InPdTi₆ [Pm3̄], neutral In vacancy, 32 atoms per supercell, pure elements as reference
functional: DFT (PBEsol)
energy of formation: 3.41 eV

CuAgIrY₃Mg₃ [P3], neutral Cu-on-Mg antisite defect, 27 atoms per supercell, pure elements as reference
functional: DFT (PBEsol)
energy of formation: 0.36 eV

Al₂O₃ [P6₃/mmc], neutral Al vacancy (6-fold site), 40-atom supercell, Al-rich conditions
functional: DFT-LDA
remark: doubtful: it includes the strain energy of another functional's geometry
energy of formation: 12.12 eV

Zr₂IBr₅ [Amm2], neutral Br vacancy (site 2 of 3), 32 atoms per supercell, pure elements as reference
functional: r2SCAN+D3(BJ)
energy of formation: 4.16 eV